Simulation summary

Q: What does LAK give for rock-salt hafnium mononitride (space group Fm-3m, no. 225)?
A: The electronic DOS in a window of about ±0.4 eV centered on the Fermi energy is 0.287 states/eV per atom.

Task: estimate the r²SCAN result for neutral antisite palladium on the rhodium sublattice (PdRh) in LaRhPd<sub>2</sub>Al<sub>4</sub> (space group R-3m, no. 166) (32-atom cell).
Answer: electronic DOS in a window of about ±0.4 eV centered on the Fermi energy 0.454 states/eV per atom

Q: What does vdW-DF3-opt2 give for Al substituting for Ga (site 1 of 2) in AgGa2Se4 (space group I-4) (1 in 10)?
A: The electronic DOS in a window of about ±0.4 eV centered on the Fermi energy is 0.632 states/eV per atom.

Q: What does r²SCAN give for Sb substituting for Mo in MoP (space group P3m1) (1 in 18)?
A: The electronic DOS in a window of about ±0.4 eV centered on the Fermi energy is 0.399 states/eV per atom.